DFT results

Q: What does r²SCAN+rVV10 give for the (110) surface of In$_4$GeSb$_2$Te [I$\bar{4}$2m] (top layer a half-occupied layer of Sb, then In, from the bulk band edges)?
A: The ionization energy is 5.14 eV.

Q: What does DD-RSH-CAM give for an oxygen vacancy in strontium tungsten oxide [P4/nbm]?
A: The (+2/+1) CTL above the VBM is 3.98 eV, the (+2/+1) CTL below the CBM is 3.14 eV, the (+1/0) CTL above the VBM is 4.65 eV, the (+1/0) CTL below the CBM is 2.48 eV, the (0/-1) CTL above the VBM is 6.40 eV and the (0/-1) CTL below the CBM is 0.73 eV.

Q: What does r²SCAN give for the (101) surface of Ti2VC2 [C2/m] (ending in Ti2VC2 over Ti2VC2)?
A: The displacement of surface vanadium atoms away from the middle of the slab is -0.05 Å.

Q: What does r²SCAN give for the (102) surface of Nb$_3$O$_5$ [Cc] (top layer Nb$_3$O$_5$, then Nb$_3$O$_5$, from the bulk band edges)?
A: The ionization energy is 4.26 eV.

Q: What does r²SCAN give for the (100) surface of Ni$_3$PtSi$_4$ [P2$_1$/m] (top layer Si, then Si and Ni$_2$Pt$_2$)?
A: The E$_{vac}$ − E$_F$ is 4.98 eV.

Task: estimate the r²SCAN result for the (100) surface of Sr$_3$Pt$_4$Al$_4$ [I$\bar{4}$3m] (top layer 2 Pt, then 2 Al).
Answer: E$_{surf}$ 1.18 J m⁻²

Task: estimate the r²SCAN+rVV10 result for the (20$\bar{1}$) surface of CsAg$_3$Se$_2$ [C2/m] (top layer Ag, then AgSe, from the bulk band edges).
Answer: ionization energy 4.35 eV

Q: What does r²SCAN+rVV10 give for the (001) surface of Rb2ZnBr4 [P21/c] (ending in Br over Rb)?
A: The occupied surface-state energy relative to the VBM is 0.15 eV and the directionally averaged tensile surface stress is 0.0 N/m.